Computed values

- Ag3BiSb2S6 (space group P-1): DFT-r2SCAN bulk modulus B 39 GPa
- MnRhIr2 (space group P4/mmm): DFT-r2SCAN bulk modulus B 265 GPa
- Al4ZnNi2Hf (space group I4/mmm): DFT-r2SCAN bulk modulus B 133 GPa
- C10H9BrCuNS (space group P-1): r2SCAN+rVV10 bulk modulus B 12 GPa
- CuCeCsS3 (space group Cmcm): r2SCAN+rVV10 bulk modulus B 37 GPa
- PdCoTe4 (space group C2/m): r2SCAN+rVV10 bulk modulus B 56 GPa
- RhRuSrGe2 (space group I-4m2): DFT-r2SCAN bulk modulus B 90 GPa
- RhNiCoTa (space group Pmmm): DFT-r2SCAN bulk modulus B 252 GPa
- AuPdF4 (space group C2/c): DFT-r2SCAN bulk modulus B 35 GPa
- Ni9Ge2Si (space group P4/mmm): DFT-r2SCAN bulk modulus B 223 GPa
- HoNiBi (space group F-43m): DFT-r2SCAN bulk modulus B 91 GPa
- Ga3Sr8N8 (space group C2/m): DFT-r2SCAN bulk modulus B 60 GPa